DFT results

isolated Au adatom on V(110)
functional: GGA-PBEsol
d_TS(ad–V), shortest, lowest-barrier hop: 2.50 angstrom
elevation above the unadsorbed surface's outermost atom at the activated state of the easiest hop: 2.03 angstrom
q_Bader at the saddle point of the easiest hop: -0.69 e
abs(m_s) of the adatom from Hirshfeld partitioning, saddle point of the lowest-barrier hop: 0.00 μB